CaNiGeSi in #63; r2SCAN meta-GGA; avg. Bader vol. (Ca): 13.0 Å3; avg. Bader vol. (Ni): 15.8 Å3; avg. Bader vol. (Ge): 24.5 Å3; avg. Bader vol. (Si): 15.7 Å3
Hf-Rh-Pt compound Hf4Rh5Pt in #12; r2SCAN meta-GGA; avg. Bader vol. (Hf): 12.5 Å3; avg. Bader vol. (Rh): 18.8 Å3; avg. Bader vol. (Pt): 21.1 Å3
C8H10F3N3O3 in #2; r2SCAN+rVV10; avg. Bader vol. (C): 7.1 Å3; avg. Bader vol. (H): 5.3 Å3; avg. Bader vol. (O): 15.9 Å3; avg. Bader vol. (N): 15.0 Å3; avg. Bader vol. (F): 15.7 Å3
CsLuCuSe3 (cesium lutetium copper selenide) in #11; r2SCAN+rVV10; avg. Bader vol. (Cs): 36.6 Å3; avg. Bader vol. (Lu): 14.3 Å3; avg. Bader vol. (Cu): 13.6 Å3; avg. Bader vol. (Se): 34.4 Å3
Na-Ag compound NaAg2 in #227; r2SCAN meta-GGA; avg. Bader vol. (Na): 10.2 Å3; avg. Bader vol. (Ag): 25.9 Å3
Y-Rh-Al compound Y2Rh2Al3 in #12; r2SCAN meta-GGA; avg. Bader vol. (Y): 16.1 Å3; avg. Bader vol. (Rh): 31.4 Å3; avg. Bader vol. (Al): 12.7 Å3
C10H9Mo2N3O8 in #2; r2SCAN+rVV10; avg. Bader vol. (Mo): 9.3 Å3; avg. Bader vol. (C): 9.4 Å3; avg. Bader vol. (O): 15.9 Å3; avg. Bader vol. (N): 12.2 Å3; avg. Bader vol. (H): 5.7 Å3
InHfS2 (indium hafnium sulfide) in #160; r2SCAN meta-GGA; avg. Bader vol. (In): 30.8 Å3; avg. Bader vol. (Hf): 12.2 Å3; avg. Bader vol. (S): 25.9 Å3
Y2NiGe (yttrium nickel germanide) in #11; r2SCAN meta-GGA; avg. Bader vol. (Y): 16.8 Å3; avg. Bader vol. (Ni): 24.0 Å3; avg. Bader vol. (Ge): 29.3 Å3
Zn8Si in I4/mmm; r2SCAN meta-GGA; avg. Bader vol. (Zn): 14.0 Å3; avg. Bader vol. (Si): 17.9 Å3
LaZnInTe3 (lanthanum zinc indium telluride) in #11; r2SCAN+rVV10; avg. Bader vol. (La): 23.4 Å3; avg. Bader vol. (Zn): 16.4 Å3; avg. Bader vol. (In): 30.2 Å3; avg. Bader vol. (Te): 44.1 Å3
FeNiSi2 (iron nickel silicide) in #8; r2SCAN meta-GGA; avg. Bader vol. (Fe): 11.0 Å3; avg. Bader vol. (Ni): 11.3 Å3; avg. Bader vol. (Si): 10.6 Å3
RhPdZn2 in Fm-3m; r2SCAN meta-GGA; avg. Bader vol. (Rh): 16.6 Å3; avg. Bader vol. (Pd): 16.1 Å3; avg. Bader vol. (Zn): 10.7 Å3
K2Tl2SnO6 in C2/m; r2SCAN meta-GGA; avg. Bader vol. (K): 19.4 Å3; avg. Bader vol. (Tl): 16.3 Å3; avg. Bader vol. (Sn): 10.4 Å3; avg. Bader vol. (O): 15.5 Å3
SrLaAu4 in Immm; r2SCAN meta-GGA; avg. Bader vol. (Sr): 18.7 Å3; avg. Bader vol. (La): 22.0 Å3; avg. Bader vol. (Au): 27.2 Å3
Sc-Ni-Ir-Sn compound Sc2Ni3IrSn4 in #115; r2SCAN meta-GGA; avg. Bader vol. (Sc): 13.2 Å3; avg. Bader vol. (Ni): 16.7 Å3; avg. Bader vol. (Ir): 24.0 Å3; avg. Bader vol. (Sn): 21.7 Å3